Calculated properties

compound, system, functional, remark, result
bare Al(111), "C atom (bonded to H, 2 C and Zr; one of 5 alike) of intact adsorbed ZrCp(NMe2)3, coverage 0.91 per nm²", r²SCAN+rVV10, "partly dissociated, with a bond stretched by over 18%", length of the C–H bond 1.08 Å; min. C-C bond distance 1.41 Å; upper end of the C–C bond-length range 1.42 Å; length of the C–Zr bond 2.51 Å; height h above the top non-H atom of the adsorbate-free slab 3.8 Å
clean β-Si3N4(10-10) surface, "C atom (bonded to 3 H and C; C-C 1.52 Å) of intact adsorbed ZnEt2, 0.76 nm⁻² coverage", r²SCAN+rVV10, "at best metastable, as a reacted form is lower", length of the C–H bond 1.09 Å; height h above the top non-H atom of the adsorbate-free slab 3.0 Å